Calculated properties

NbRu11 [R32] by DFT-PBE -> density 11.86 g/cc, ⟨d_NN⟩ 2.649 angstrom, a 4.742 angstrom, lattice parameter c 25.99 angstrom, average nearest-neighbor distance at the 12-coordinate Nb site 2.724 angstrom
YAgOSe [I41md] by DFT-PBEsol -> density 6.501 g/cc, ⟨d_NN⟩ 2.328 angstrom, a 5.302 angstrom, lattice parameter c 10.60 angstrom, mean distance between the Y site and its first-shell neighbors 2.070 angstrom
SnZn2O3 [C2] by DFT-PBEsol -> density 5.967 g/cc, ⟨d_NN⟩ 1.985 angstrom, a 10.33 angstrom, b 4.696 angstrom, lattice parameter c 7.260 angstrom, cell angle beta (conventional cell) 109.9 deg
NiAl2B6 [C2/m] by DFT-PBEsol -> density 4.002 g/cc, ⟨d_NN⟩ 1.914 angstrom, a 8.183 angstrom, b 2.986 angstrom, lattice parameter c 6.081 angstrom, cell angle beta (conventional cell) 97.49 deg